P1 S1 Si3 (space group C2/m, no. 12) by HSE -> computed smallest direct gap 1.34 eV
Ir1 O7 Ru2 (space group P2_1/c, no. 14) by r²SCAN+rVV10 -> formation energy from the elements -1.05 eV atom⁻¹